| Compound | Space group | System | Functional | Remark | Result |
|---|---|---|---|---|---|
| Hf₀.₅Zr₀.₅O₂, tetragonal, S.G. P42/nmc, 6.25% of cation sites occupied by Ti | - | on a (001) polar-phase template at -3% epitaxial strain, in its own energetically favored orientation, one Hf₁₅Zr₁₅Ti₂O₆₄ quasirandom configuration | r²SCAN+rVV10 | the tetragonal cell is distorted, and is tetragonal only on average | effective CN of Ti 4.4; mean bond length at Ti sites 1.878 Å; effective CN of Hf 6.3; mean bond length at Hf sites 2.103 Å; effective CN of Zr 6.5; mean bond length at Zr sites 2.129 Å |
| the reaction MoOCl3* → MoOCl2* + Cl* on Si-terminated tetragonal MoSi2(112) | - | - | optB88-vdW//rev-vdW-DF2 | this method puts whole depositions too far uphill | ΔrE for separately adsorbed species -0.94 eV |
| gaseous CHICO | - | - | PBE0-D3(BJ) | - | C-O bond length 1.16 Å; C-C distance 1.31 Å; C-H bond length 1.08 Å; C-I bond length 2.07 Å |
| bixbyite In₂O₃ | Ia3̄, cubic | Ni incorporated on the In sublattice (Ni_{In}), most stable geometry for each charge state | DD-r²SCAN | not checked against measurements | (1+/0) donor level above the valence band 1.31 eV; rate of change with pressure of ET − EV for the (+1/0) level 20 meV/GPa; d[EC − ε(+1/0)]/dP 15 meV/GPa |
| amorphous Si₃N₄ with surface densities of 4.3 NH₂ and 4.3 NH per nm² | - | tricarbonyl(2,3-dimethylbutadiene)ruthenium adsorbed on a full inhibitor layer of acetylacetone (enol) (bound by Hacac + NH2* → C5H7O2* + NH3; 3.4 per nm²), supercell area of 1.16 nm² | rev-vdW-DF2//r²SCAN+rVV10 | not checked against measurements; one patch of a glass that a learned potential made; the slab has a lower form | E_ads of the molecule (negative = bound) -0.53 eV |
| gas-phase dissociative ionization e⁻ + HfMe3 → HfMe2 + CH3⁺ + 2 e⁻ | - | - | ωB97M-V//ωB97X-D3(BJ) | not checked against measurements; the spin-orbit correction may lower a closed shell slightly too much | minimum energy thermochemically required for the reaction at 0 K 12.79 eV |
| a-In-Ga-O (cation ratio In:Ga = 1:1) | - | O atom (neighbours Ga at 1.89 Å (which has 4 O), In at 2.05 Å (4 O), In at 2.10 Å (5 O); 2.53 Å from the defect) at an O vacancy (charge +2; the missing O was bonded to 3 In and 1 Ga; nearest metals In at 2.2 Å, Ga at 2.3 Å, In at 2.5 Å, In at 2.6 Å and Ga at 3.8 Å), spectrum broadened by 1 eV, photon energies calibrated using the experimental ZnO peak | LAK with a full core hole on r²SCAN geometries | such values missed their lab check; a learned potential made the glass | O K-edge absorption onset at a cross section of 0.25 Mb 531.90 eV; absorption-weighted mean photon energy ⟨E⟩ at the O K edge from 528 to 548 eV 538.39 eV; oxygen K-edge absorption peak energy (1st of 4 peaks) 533.2 eV; O K-edge photoabsorption peak location (no. 2 of 4) 535.3 eV; energy of the 3rd of 4 absorption maxima at the oxygen K edge 537.7 eV; E_peak (O K-edge XAS, peak 4 of 4) 544.0 eV |
| bare Al(111) | - | C atom (bonded to 2 H, C and S) of intact adsorbed EtSH, coverage 0.91 per nm² | PBEsol ΔSCF on r²SCAN+rVV10 geometries | its lab check passed, but had no case like this | binding energy Eb of the carbon 1s level with respect to the Fermi energy after calibration to one experimental line 285.82 eV |